PET-OMat-S (machine-learned potential) run on NbK3Se2Te2 in Fmm2, no. 42 finished: heat of formation = -0.96 eV atom⁻¹
PBEsol run on Ga2InRhSc4 in R-3m, no. 166 finished: heat of formation = -0.66 eV atom⁻¹
SCAN run on V2AlScO8 in I-4m2, no. 119 (remark: doubtful: it includes the strain energy of another functional's geometry) finished: heat of formation = -2.92 eV atom⁻¹
r2SCAN run on Zn4CoZr in Pmma, no. 51 finished: heat of formation = -0.19 eV atom⁻¹
WC run on Sn2GeSi3N8 in Cc (remark: doubtful: it includes the strain energy of another functional's geometry) finished: heat of formation = -0.49 eV atom⁻¹
r²SCAN+SOC run on BiCa2S in R-3m, no. 166 finished: heat of formation = -1.62 eV atom⁻¹
MACE-MPA-0 (machine-learned potential) run on RuRhCr2P4 in Pm (remark: not the ground state) finished: heat of formation = -0.55 eV atom⁻¹
HSE06+D3(BJ) run on ZnRe2O8 in P-3m1 (remark: doubtful: it includes the strain energy of another functional's geometry) finished: heat of formation = -1.42 eV atom⁻¹